In4Sn3O12 (P1, No. 1) was studied in r²SCAN, where its rms displacement at 298 K (In, a) equals 0.071 Å, its rms displacement at 298 K (In, b) equals 0.069 Å, its rms displacement at 298 K (In, c) equals 0.070 Å, its rms displacement at 298 K (Sn, a) equals 0.060 Å, its rms displacement at 298 K (Sn, b) equals 0.068 Å and its rms displacement at 298 K (Sn, c) equals 0.066 Å.
Within r²SCAN, KNaReH9 (Pnma) is found to have a mean phonon frequency (K) of 108 cm-1, a mean phonon frequency (Na) of 141 cm-1, a mean phonon frequency (Re) of 124 cm-1 and a mean phonon frequency (H) of 1168 cm-1.
TlCuHfSe3 (Cmcm) (at 300 K) was studied in r²SCAN, where its frequency below which heat is carried (50%) equals 55 cm-1 and its frequency below which heat is carried (90%) equals 128 cm-1.
Within r²SCAN, CuAuF6 (P21/c, No. 14) (at 300 K) is found to have a lattice thermal conductivity of 4.8 W/(m K), an isotopically pure lattice thermal conductivity of 4.8 W/(m K), a lattice thermal conductivity in 100 nm grains of 4.0 W/(m K), a lattice thermal diffusivity of 1.8 mm²/s, an isochoric heat capacity of 2.66 MJ/(m³ K) and a heat capacity weighted anharmonic linewidth percent of frequency of 3.5.